Crystal & Case & Method & Remark & ⁷¹Ga quadrupole coupling constant (C_Q) [MHz] \\
\hline
InGaZnO4 in the amorphous phase & Ga atom (bonded to 4 O at 1.84 to 1.92 Å), defect-free, quenched sample 8 & r2SCAN with semicore states & such values missed their lab check; a learned potential made the glass & 22.1 \\